First-principles data

formula & space group & case & theory & remark & result \\
\hline
VNbC2 (vanadium niobium carbide) & Fd-3m & - & MS2 & doubtful: it includes the strain energy of another functional's geometry & formation energy -0.47 eV per atom \\
HfZr3O8 (hafnium zirconium oxide) & C2/m & ε_[010] = -3%, uniaxial & CHGNet 0.3.0 (machine-learned potential) & - & energy relative to the unstrained cell 10.37 meV/atom; uniaxial stress, positive in tension -8.413 GPa \\
Si3C & P-4m2 & (001) plane strained biaxially by +3.6% & r²SCAN & - & lowest optical phonon at the zone centre (negative if imaginary) 206.7 cm⁻¹ \\
HfVMn & Imma & +1% uniaxial strain along [001] & GGA-PBE & - & density of states within about 0.2 eV of the Fermi level 0.656 states/eV per atom; energy relative to the unstrained cell 0.714 meV/atom; uniaxial stress, positive in tension 1.552 GPa \\